{"compound": "monoclinic In2TeSe2", "space_group": "Cc", "method": "HSE06", "calculated bandgap [eV]": 1.5}